Q: What does HSE06 on r2SCAN geometries give for a Ga atom (bonded to 4 O; 2.68 Å from the defect) at interstitial H (charge -1; as H on metal; nearest metals In at 1.8 Å, In at 1.9 Å, Ga at 2.7 Å, Ga at 3.2 Å and In at 3.4 Å) in amorphous InGaZnO_x (In/Ga/Zn molar ratio 2/2/1) (remark: such values missed their lab check; a learned potential made the glass; usually not the lowest form at this charge; the sign means little, as η is near 1)?
A: The ⁷¹Ga NMR quadrupolar coupling parameter C_Q is -13.1 MHz.